formula & space group & case & method & share of the lattice thermal conductivity that is tunnelling between modes at 300 K by the Boltzmann equation in a learned potential [%] & share of the heat-carrying phonons' scattering that is by four-phonon collisions at 300 K by the Boltzmann equation in a learned potential [%] & free path beyond which half of the heat is carried at 300 K by the Boltzmann equation in a learned potential [nm] \\
\hline
BiBaNa & P$\bar{6}$2m & temperature: 300 & Boltzmann equation in PET-MAD, on a structure that the potential relaxed and DFT didn't & 5 & 15 & 21.2 \\
YTlNa$_{2}$O$_{4}$ & P2/c & temperature: 300 & Boltzmann equation in PET-MAD, on a structure that the potential relaxed and DFT didn't & 17 & 13 & 16.2 \\